| Compound | Case | Functional | Remark | Shortest adsorbate-surface Ir-Ir bond length [Å] | d(C_ads–Ir_surf), shortest [Å] | max. Ir-C bond length (adsorbate) [Å] | d_max(C-C) within the adsorbate [Å] |
|---|---|---|---|---|---|---|---|
| Ir(cyclo[CCHCHCHCH])(cod) adsorbed on Ir(100) | cod: 1,5-cyclooctadiene | rev-vdW-DF2 | an adsorbate's ring lies on the surface, and has nearly left its metal | 2.63 | 2.05 | 2.21 | 1.54 |